Simulation summary

Task: estimate the DFT-r2SCAN result for a dilute Bi solute in Zr3Te in I-4 (remark: it replaces Te).
Answer: solution energy at the solubility limit 0.00 eV and ΔV on adding the solute 4.4 Å³ per solute atom

Q: What does r2SCAN with HSE06 band edges give for an oxygen vacancy (V_O) in FMoO4Tm in C2/m, No. 12 (site 8j at 0.21 0.31 0.16) (remark: further charges may be stable; 4f levels left out)?
A: The transition level ε(+1/+2) measured from the VBM is 3.37 eV, the transition level ε(+1/+2) measured down from the CBM is 1.85 eV, the transition level ε(0/+1) measured from the VBM is 4.73 eV, the transition level ε(0/+1) measured down from the CBM is 0.49 eV, the transition level ε(-1/0) measured from the VBM is 5.04 eV and the transition level ε(-1/0) measured down from the CBM is 0.18 eV.

Task: estimate the r2SCAN+rVV10 result for the (010) surface plane of Ga2InSb3 in Cc, No. 9 (InGaSb termination above Sb, from the bulk band edges).
Answer: conduction band minimum below the vacuum level 4.32 eV

Task: estimate the r2SCAN with HSE06 band edges result for N on Al's site in GaAl2N3 in Cc (site 4a at 0.5 0.08 0.5) (remark: further charges may be stable).
Answer: transition level ε(+1/+2) measured from the VBM 1.19 eV, transition level ε(+1/+2) measured down from the CBM 3.37 eV, transition level ε(-1/+1) measured from the VBM 2.54 eV, transition level ε(-1/+1) measured down from the CBM 2.02 eV, transition level ε(-2/-1) measured from the VBM 4.21 eV and transition level ε(-2/-1) measured down from the CBM 0.35 eV

Q: What does DFT-r2SCAN give for the (010) surface plane of MoO4Zn in P-1, No. 2 (a half-occupied layer of O termination above ZnMoO (out of Zn2MoO2), a half-occupied layer of O and 3 O and, on the other side, a half-occupied layer of O termination above ZnO (out of Zn2MoO2), Mo, O, a half-occupied layer of O and 2 O)?
A: The averaged surface energy E_surf is 0.41 J m⁻² and the average isotropic surface stress (positive = tensile) is 0.9 N/m.

Task: estimate the DFT-HSE06 result for a tellurium-on-zinc antisite defect (Te_Zn) in BeTe4Zn3 in I-42m, No. 121 (site 2a at 0 0 0).
Answer: transition level ε(-2/-1) measured from the VBM 1.57 eV and transition level ε(-2/-1) measured down from the CBM 1.22 eV

Q: What does r2SCAN+rVV10 with HSE06 band edges give for a substitutional vanadium impurity at the cadmium site in Cd3SSe2 in Cc, No. 9 (site 4a at 0 0.08 0, in the growth that favours it most)?
A: The E_form (EF at midgap) is 0.83 eV.

Q: What does DFT-r2SCAN give for the (01-1) surface plane of Cu6La4MnS10 in P-1, No. 2 (Cu termination above S)?
A: The out-of-plane displacement of outer copper atoms (positive away from the slab centre) is -0.53 Å.

Q: What does DFT-r2SCAN give for the (111) surface plane of Ba6In2O in Fm-3m, No. 225 (Ba3In termination above O)?
A: The isotropic surface stress f (tensile positive) is 0.3 N/m.

Task: estimate the DFT-HSE06 result for a magnesium–magnesium defect pair (Mg_B–Mg_B) in hexagonal BN (remark: Mg_B–Mg_B can rearrange into a lower defect; shallow levels aren't counted).
Answer: minimum stable defect charge q -2 e

Task: estimate the DFT-HSE06 result for Ag on Zn's site in Ag2ZnSnS4 in I-4.
Answer: transition level ε(-1/0) measured from the VBM 0.38 eV and transition level ε(-1/0) measured down from the CBM 1.25 eV

Q: What does DD-RSH-CAM give for interstitial hydrogen (H_i) in MoO6Te in R-3, No. 148?
A: The transition level ε(-1/+1) measured from the VBM is 3.29 eV and the transition level ε(-1/+1) measured down from the CBM is 0.17 eV.

Task: estimate the DFT-HSE06 result for the (001) surface of ZnAl2SeS3 in P1 (ending in half a plane of Al over 2 S, from the bulk band edges).
Answer: conduction band minimum below the vacuum level 3.55 eV

Q: What does DFT-HSE06 give for a tin vacancy (V_Sn) in olivine-type Mg2S4Sn (remark: further charges may be stable)?
A: The transition level ε(0/+2) measured from the VBM is 1.72 eV, the transition level ε(0/+2) measured down from the CBM is 1.52 eV, the transition level ε(-2/0) measured from the VBM is 2.28 eV, the transition level ε(-2/0) measured down from the CBM is 0.97 eV, the transition level ε(-4/-2) measured from the VBM is 2.72 eV and the transition level ε(-4/-2) measured down from the CBM is 0.52 eV.

Q: What does r2SCAN with HSE06 band edges give for a substitutional scandium impurity at the magnesium site (Sc_Mg) in α-As2Mg3 (remark: further charges may be stable)?
A: The zero-phonon line for hole capture in charge state 0 is 1.87 eV, the reorganisation energy λ for hole capture by a centre of charge 0 is 0.17 eV, the average phonon energy for hole capture in charge state 0 is 33 meV, the lower limit on the Huang–Rhys factor for hole capture by a center of charge 0 is 5.2, the classical barrier for nonradiative hole capture in charge state 0 is 4.18 eV and the vertical emission energy for radiative hole capture by the 0 state is 1.69 eV.

Task: estimate the DFT-HSE06 result for the (11-1) surface plane of MgMn2O4 in Cm, No. 8 (a half-occupied layer of Mg termination above Mn2O4, from the bulk band edges).
Answer: conduction band minimum below the vacuum level 3.48 eV

Q: What does DFT-HSE06 give for the (001) surface plane of low-temperature 4H-MnO3Sr (O termination above Mn, from the bulk band edges)?
A: The ionization energy is 8.87 eV.

Q: What does r2SCAN+U give for the (001) surface plane of O9P2SrV2 in Pnma, No. 62 (O termination above O and VO2P)?
A: The m_loc of the uppermost V sites is 1.52 μ_B.

Q: What does DFT-r2SCAN give for the (112) surface plane of In3Zr in I4/mmm, No. 139 (In3Zr termination above In3Zr)?
A: The out-of-plane displacement of outer zirconium atoms (positive away from the slab centre) is -0.20 Å.

Q: What does DFT-r2SCAN give for the (011) surface of YPO4 in P21/c (ending in O over O and YP)?
A: The specific surface energy is 0.62 J m⁻².

Q: What does DFT-HSE06 give for a substitutional fluorine impurity at the selenium site (F_Se) in Ag2CdGeSe3Te in Cm, No. 8 (site 2a at 0.85 0 0.71)?
A: The transition level ε(0/+1) measured from the VBM is 0.69 eV and the transition level ε(0/+1) measured down from the CBM is 0.01 eV.

Task: estimate the DFT-HSE06 result for In on Cd's site in CsCdBr3 in P63/mmc.
Answer: transition level ε(-1/+1) measured from the VBM 2.73 eV and transition level ε(-1/+1) measured down from the CBM 1.39 eV

Task: estimate the DFT-r2SCAN result for the (100) surface of Be2TeSe in P-4m2 (ending in BeSe over BeTe and, on the other side, ending in BeTe over BeSe).
Answer: averaged surface energy E_surf 0.45 J m⁻² and average isotropic surface stress (positive = tensile) 0.4 N/m

Q: What does DFT-HSE06 give for the (110) surface of MgNi2O4 in I41/a (ending in half a plane of Mg over O, from the bulk band edges)?
A: The conduction band minimum below the vacuum level is 4.22 eV.